Computed values

| compound | space group | theory | remark | highest optical phonon frequency at Γ [cm-1] |
|---|---|---|---|---|
| silver fluoride | P6$_3$/mmc, no. 194 | r²SCAN | without LO-TO splitting | 342 |